Simulation summary

1. amorphous InGaZnO4 (cooled at 270 K/ps), O atom (neighbours Zn at 1.98 Å (which has 5 O), In at 2.05 Å (4 O), In at 2.13 Å (5 O); 2.74 Å from the defect) at interstitial H (charge -1; as H on metal; nearest metals Zn at 1.7 Å, In at 1.9 Å, Ga at 2.9 Å, In at 3.1 Å and Ga at 3.5 Å): r²SCAN ΔSCF (remark: not checked against measurements; a learned potential made the glass; usually not the lowest form at this charge; includes a lasting rearrangement of the glass; without the cell's charged background, about 0.2 eV higher per unit of positive charge) O 1s core-level binding energy shift relative to the O average in the defect-free film -1.06 eV